First-principles data

B2H6 adsorbed on Si(100)-(2×1), with one OH and one H on each dimer, and every OH on the same side of the row, coverage 0.85 per nm², intact
functional: r2SCAN+rVV10
shortest nonbonded H···H distance between adsorbate and surface: 1.84 Å
largest Δd(B-H) on adsorption: 0.007 Å